First-principles data

amorphous multicomponent oxide with In, Ga and Zn cations in a mole ratio of 1:4:1, Ga atom (neighbours O at 1.84, 1.86, 1.87 and 1.89 Å; nearest metal Ga at 2.84 Å; 6.2 Å from the defect) at an O vacancy holding one H (charge 0; as H on metal; the missing O was bonded to 1 In, 1 Ga and 1 Zn; nearest metals Zn at 2.3 Å, Ga at 2.4 Å, In at 2.6 Å, Ga at 2.9 Å and Zn at 3.1 Å) by DFT (r2SCAN) (remark: not checked against measurements; a learned potential made the glass; this method's Ga and In couplings were 30 to 70% too small in two measured radicals; the isotropic part lacks core polarization; this form is never the stable one in HSE06) => isotropic ⁶⁹Ga hyperfine coupling 62.8 MHz, principal ⁶⁹Ga hyperfine value (smallest in size) 60.7 MHz, principal ⁶⁹Ga hyperfine value (middle in size) 61.2 MHz, principal ⁶⁹Ga hyperfine value (largest in size) 66.6 MHz
a-InGaO (In:Ga = 1:5), Ga atom (neighbours O at 1.87, 1.89 and 1.94 Å; nearest metal Ga at 3.00 Å; 1.69 Å from the defect) with the most spin in its sphere at an O vacancy with one H 2.1 Å away (charge 0; as H on metal; the missing O was bonded to 3 Ga; the metals nearest to the vacant site are Ga at 1.7 Å, Ga at 2.2 Å, Ga at 2.4 Å, Ga at 3.2 Å and Ga at 3.4 Å) by LAK on r²SCAN geometries (remark: not checked against measurements; a learned potential made the glass; the isotropic part lacks core polarization; this form is never the stable one in HSE06) => isotropic ⁶⁹Ga hyperfine coupling 4043 MHz, principal ⁶⁹Ga hyperfine value (smallest in size) 3957 MHz, principal ⁶⁹Ga hyperfine value (middle in size) 3957 MHz, principal ⁶⁹Ga hyperfine value (largest in size) 4214 MHz
amorphous multicomponent oxide with In, Ga and Zn cations in a mole ratio of 1:2:1, Ga atom (neighbours O at 1.85, 1.88 and 1.93 Å; nearest metal Ga at 3.09 Å; 1.75 Å from the defect) with the most spin in its sphere at an O vacancy holding one H (charge 0; as H on metal; the missing O was bonded to 1 In, 2 Ga and 1 Zn; nearest metals Ga at 1.8 Å, In at 1.9 Å, Zn at 2.6 Å, Ga at 2.6 Å and In at 3.6 Å) by HSE06 on r²SCAN geometries (remark: not checked against measurements; a learned potential made the glass; this method's Ga and In couplings were 30 to 70% too small in two measured radicals; the isotropic part lacks core polarization; this form is never the stable one in HSE06) => isotropic ⁶⁹Ga hyperfine coupling 1670 MHz, principal ⁶⁹Ga hyperfine value (smallest in size) 1611 MHz, principal ⁶⁹Ga hyperfine value (middle in size) 1614 MHz, principal ⁶⁹Ga hyperfine value (largest in size) 1786 MHz
a-GaZnO (Ga:Zn = 5:1), Ga atom (neighbours O at 1.82, 1.83, 1.88 and 1.96 Å; nearest metal Zn at 2.86 Å; 4.6 Å from the defect) at an O vacancy (charge +1; the missing O was bonded to 3 Ga; nearest metals Ga at 1.5 Å, Ga at 1.7 Å, Ga at 3.0 Å, Ga at 3.2 Å and Ga at 3.6 Å) by HSE06 on r²SCAN geometries (remark: not checked against measurements; a learned potential made the glass; this method's Ga and In couplings were 30 to 70% too small in two measured radicals; the isotropic part lacks core polarization; this form is never the stable one in HSE06) => isotropic ⁶⁹Ga hyperfine coupling 29.0 MHz, principal ⁶⁹Ga hyperfine value (smallest in size) 25.7 MHz, principal ⁶⁹Ga hyperfine value (middle in size) 26.3 MHz, principal ⁶⁹Ga hyperfine value (largest in size) 35.1 MHz
amorphous Ga-Zn oxide (Ga:Zn = 2:1), Ga atom (neighbours O at 1.82, 1.84, 1.88 and 1.89 Å; nearest metal Ga at 2.94 Å; 4.28 Å from the defect) at an O vacancy holding one H (charge 0; as H on metal; the missing O was bonded to 2 Ga and 1 Zn; nearest metals Ga at 1.8 Å, Ga at 2.0 Å, Zn at 2.4 Å, Ga at 3.6 Å and Ga at 3.6 Å) by DFT (r2SCAN) (remark: not checked against measurements; a learned potential made the glass; it may ionize in a larger cell; this method's Ga and In couplings were 30 to 70% too small in two measured radicals; the isotropic part lacks core polarization; this form is never the stable one in HSE06) => isotropic ⁶⁹Ga hyperfine coupling 102 MHz, principal ⁶⁹Ga hyperfine value (smallest in size) 98.0 MHz, principal ⁶⁹Ga hyperfine value (middle in size) 99.0 MHz, principal ⁶⁹Ga hyperfine value (largest in size) 108 MHz